Task: estimate the r2SCAN+U result for the (100) surface of MnSb2O4 (P42/mbc) (ending in SbO2 over Sb, from the bulk band edges).
Answer: ionization potential 5.83 eV

Task: estimate the DFT-HSE06 result for the (11-2) Sr2Mg(BO3)2 surface (C2/m, monoclinic) (top layer 2 O, then Sr, from the bulk band edges).
Answer: ionization potential 6.31 eV

Task: estimate the DFT-r2SCAN result for the (100) surface of NiCr2S4 (C2/m) (ending in half a plane of Ni over S, from the bulk band edges).
Answer: ionization potential 5.77 eV

Q: What does DFT-r2SCAN give for the (210) GeF3 surface (Fm-3m, cubic) (top layer F, then F and Ge2F2, from the bulk band edges)?
A: The ionization potential is 8.35 eV.

Q: What does DFT-HSE06 give for the (11-20) surface of TiTa3O6 (R-3) (ending in O over O (out of TaO2), TaO (out of TaO2) and TaO, from the bulk band edges)?
A: The ionization potential is 5.47 eV.

Task: estimate the r2SCAN+rVV10 result for the (100) Cs3SbO3 surface (P213, cubic) (top layer 2 Cs, then O, from the bulk band edges).
Answer: ionization potential 3.27 eV

Task: estimate the DFT-r2SCAN result for the (101) BaMg2F6 surface (P4/mmm, tetragonal) (top layer half a plane of F, then F and MgF, from the bulk band edges).
Answer: ionization potential 8.58 eV

Q: What does DFT-r2SCAN give for the (11-20) surface of Cs3Y2(NH2)9 (R-3c) (ending in 2 H over 2 H and 2 Cs, from the bulk band edges)?
A: The ionization potential is 3.79 eV.

Q: What does r2SCAN+U give for the (010) VOF2 surface (P1, triclinic) (top layer 2 O, then VF, from the bulk band edges)?
A: The ionization potential is 7.83 eV.

Q: What does DFT-HSE06 give for the (100) In2MoO6 surface (P42/mnm, tetragonal) (top layer O, then 2 O, from the bulk band edges)?
A: The ionization potential is 8.63 eV.

Q: What does r2SCAN+rVV10 give for the (001) CuInSnSe4 surface (I-4, tetragonal) (top layer Sn, then 2 Se, from the bulk band edges)?
A: The ionization potential is 4.68 eV.

Task: estimate the r2SCAN+rVV10 result for the (010) Zn4MnTe5 surface (Cm, monoclinic) (top layer Zn4MnTe5, then Zn4MnTe5, from the bulk band edges).
Answer: ionization potential 5.46 eV

Task: estimate the DFT-HSE06 result for the (0001) HfS2 surface (R-3m, rhombohedral) (top layer S, then Hf, S and S, from the bulk band edges).
Answer: ionization potential 6.88 eV

Task: estimate the r2SCAN+rVV10 result for the (013) surface of ZnMoTeO6 (P21212) (ending in half a plane of O over half a plane of Te, O (out of ZnO2), half a plane of O, Mo, O, O, half a plane of O, ZnO (out of ZnO2), half a plane of Te, ZnO2, half a plane of O and Mo, from the bulk band edges).
Answer: ionization potential 7.07 eV

Q: What does DFT-r2SCAN give for the (111) surface of Ca2SnO4 (Pbam) (ending in 2 O over CaO, from the bulk band edges)?
A: The ionization potential is 5.54 eV.

Q: What does DFT-HSE06 give for the (10-1) Ca3Si2As4 surface (P21/c, monoclinic) (top layer Si, then SiAs, from the bulk band edges)?
A: The ionization potential is 4.46 eV.